Calculated properties

[Pt(NH2OH)(OH)(H2O)2]⁺ in aqueous solution, square planar, singlet, ligand bound by 1 amine N, protonated at O on N; ligand, in any protonation state: hydroxylamine; ωB97M-V/SMD//B3LYP-D4 with no outer waters; Wiberg bond order from Pt to the ligand's amine N: 0.51; Wiberg bond order from Pt to hydroxide: 0.54; Wiberg bond order from Pt to water: 0.29